DFT results

Crystal, Space group, Method, "ε″ (interband, 0.5 eV)", "ε″ (interband, 0.75 eV)", "ε″ (interband, 1 eV)", "ε″ (interband, 1.25 eV)", "ε″ (interband, 1.5 eV)", "ε″ (interband, 2 eV)"
Ga5PtIr4, "P4/mmm, tetragonal", r2SCAN meta-GGA, 48, 42, 29, 17, 14, 13